DFT results

- uranium antimonide (USb) (R3̄m): r2SCAN+rVV10 reflectance at 450 nm 38 %, reflectance at 550 nm 36 %, reflectance at 633 nm 38 %, reflectance at 650 nm 38 %
- Ba₃Pt₂In₉ (Immm): DFT-r2SCAN reflectance at 450 nm 55 %, reflectance at 550 nm 57 %, reflectance at 633 nm 58 %, reflectance at 650 nm 58 %
- NiRh₄CuIn₂ (P4/mmm): DFT-r2SCAN reflectance at 450 nm 58 %, reflectance at 550 nm 58 %, reflectance at 633 nm 60 %, reflectance at 650 nm 60 %
- Sr₄PtCu₃ (Pmm2): DFT-r2SCAN reflectance at 450 nm 43 %, reflectance at 550 nm 54 %, reflectance at 633 nm 55 %, reflectance at 650 nm 55 %
- Ba₂Ta₅O₉ (P4/mmm): DFT-r2SCAN reflectance at 450 nm 25 %, reflectance at 550 nm 28 %, reflectance at 633 nm 33 %, reflectance at 650 nm 34 %
- YAgAu₂Al₂ (P3̄m1): DFT-r2SCAN reflectance at 450 nm 48 %, reflectance at 550 nm 54 %, reflectance at 633 nm 68 %, reflectance at 650 nm 69 %
- TaCoIr2 (P4/mmm): DFT-r2SCAN reflectance at 450 nm 60 %, reflectance at 550 nm 55 %, reflectance at 633 nm 54 %, reflectance at 650 nm 54 %
- Zr₂IrP (P2₁/m): DFT-r2SCAN reflectance at 450 nm 44 %, reflectance at 550 nm 46 %, reflectance at 633 nm 48 %, reflectance at 650 nm 48 %
- HfV₄Mn₅ (P4/mmm): DFT-r2SCAN reflectance at 450 nm 47 %, reflectance at 550 nm 47 %, reflectance at 633 nm 48 %, reflectance at 650 nm 49 %
- Y2Pd3CuSi4 (P-4m2): DFT-r2SCAN reflectance at 450 nm 41 %, reflectance at 550 nm 48 %, reflectance at 633 nm 51 %, reflectance at 650 nm 51 %
- La3Cu2In3 (P-62m): DFT-r2SCAN reflectance at 450 nm 51 %, reflectance at 550 nm 56 %, reflectance at 633 nm 61 %, reflectance at 650 nm 61 %
- Mg₂Ag₂Ga (C2/m): DFT-r2SCAN reflectance at 450 nm 73 %, reflectance at 550 nm 73 %, reflectance at 633 nm 72 %, reflectance at 650 nm 71 %
- BaMg₂ZnIn (I4mm): DFT-r2SCAN reflectance at 450 nm 56 %, reflectance at 550 nm 61 %, reflectance at 633 nm 62 %, reflectance at 650 nm 62 %
- PdCuSb₄ (P2₁/c): DFT-r2SCAN reflectance at 450 nm 68 %, reflectance at 550 nm 65 %, reflectance at 633 nm 65 %, reflectance at 650 nm 65 %
- GaSnS₃ (P2₁): r2SCAN+rVV10 reflectance at 450 nm 29 %, reflectance at 550 nm 30 %, reflectance at 633 nm 25 %, reflectance at 650 nm 24 %
- Am₂ON (R3̄m): DFT-r2SCAN reflectance at 450 nm 25 %, reflectance at 550 nm 32 %, reflectance at 633 nm 27 %, reflectance at 650 nm 28 %